Within r2SCAN, CuFeSe2 (space group P-42m, #111) is found to have a net magnetization of 0.00 Bohr magnetons per atom.

Within r2SCAN, MgTa3C4 (space group R-3m, #166) is found to have a net magnetization of 0.00 Bohr magnetons per atom.

Ho3Os (space group Pnma) was studied in r2SCAN (remark: 4f moments left out), where its net magnetization equals 0.00 Bohr magnetons per atom.

HfIrSn (space group F-43m, #216) was studied in PBE, where its net magnetization equals 0.00 Bohr magnetons per atom.

Ca4La2SiTe5 (space group P-3m1) was studied in r²SCAN+rVV10, where its net magnetization equals 0.00 Bohr magnetons per atom.

Within r2SCAN, DyO(OH) (space group P21/m, #11) (remark: 4f moments left out) is found to have a net magnetization of 0.00 Bohr magnetons per atom.

Within PBE, Cr2SiO4 (space group Fddd, #70) is found to have a net magnetization of 0.00 Bohr magnetons per atom.

La2CuRuO6 (space group P-1, #2) was studied in r2SCAN, where its net magnetization equals 0.20 Bohr magnetons per atom.

NbWC2 (space group Pnma, #62) was studied in r2SCAN, where its net magnetization equals 0.00 Bohr magnetons per atom.

Within r²SCAN+rVV10, CsAgCl2 (space group I4/mcm, #140) is found to have a net magnetization of 0.00 Bohr magnetons per atom.

Within PBE, HfCl2 (space group Pnma, #62) is found to have a net magnetization of 0.00 Bohr magnetons per atom.

Within r²SCAN+rVV10, RbSnIBr2 (space group Pnma, #62) is found to have a net magnetization of 0.00 Bohr magnetons per atom.

Heusler compound Ru2CrSi was studied in LDA, where its net magnetization equals 0.00 Bohr magnetons per atom.

Ba2BiPaO6 (space group Fm-3m, #225) was studied in r2SCAN, where its net magnetization equals 0.00 Bohr magnetons per atom.

Within r2SCAN, IrIn4 (space group Cmmm, #65) is found to have a net magnetization of 0.00 Bohr magnetons per atom.

Within r²SCAN+U, NiFeO(AsO4) (space group P4122, #91) is found to have a net magnetization of 0.00 Bohr magnetons per atom.

Within r2SCAN, Ni3GaSb (space group P-6m2) is found to have a net magnetization of 0.00 Bohr magnetons per atom.

Within r²SCAN+rVV10, Ra3IBr5 (space group Amm2, #38) is found to have a net magnetization of 0.00 Bohr magnetons per atom.

CsCuTiSe3 (space group Cmcm, #63) was studied in r2SCAN, where its net magnetization equals 0.00 Bohr magnetons per atom.

RbZnSb (space group P63/mmc, #194) was studied in r²SCAN+rVV10, where its net magnetization equals 0.00 Bohr magnetons per atom.

Within r²SCAN+U, SrNb2O6 (space group Amm2, #38) is found to have a net magnetization of 0.00 Bohr magnetons per atom.

Within PBE, NbVS2 (space group P-3m1) is found to have a net magnetization of 0.00 Bohr magnetons per atom.

Nb2Rh2GaSb (space group I-42d, #122) was studied in r2SCAN, where its net magnetization equals 0.00 Bohr magnetons per atom.

Within r2SCAN, PaIr3 (space group Pm-3m, #221) is found to have a net magnetization of 0.00 Bohr magnetons per atom.

Within r²SCAN+rVV10, AgHgTeI (space group Pmma, #51) is found to have a net magnetization of 0.00 Bohr magnetons per atom.

KCu2TaS4 (space group Ama2, #40) was studied in r²SCAN+rVV10, where its net magnetization equals 0.00 Bohr magnetons per atom.

KPt2Al2 (space group I4/mmm, #139) was studied in r2SCAN, where its net magnetization equals 0.00 Bohr magnetons per atom.

CuHgSeCl (space group Pbam, #55) was studied in r²SCAN+rVV10, where its net magnetization equals 0.00 Bohr magnetons per atom.

Within r²SCAN+U, MgMnVF6 (space group P42nm, #102) is found to have a net magnetization of 0.22 Bohr magnetons per atom.

Within r2SCAN, TlZrSe2 (space group P63/mmc, #194) is found to have a net magnetization of 0.23 Bohr magnetons per atom.

NaAgP2S6 (space group P1, #1) was studied in HSE06, where its net magnetization equals 0.00 Bohr magnetons per atom.

Li7Mn5As6 (space group C222) was studied in r2SCAN, where its net magnetization equals 0.78 Bohr magnetons per atom.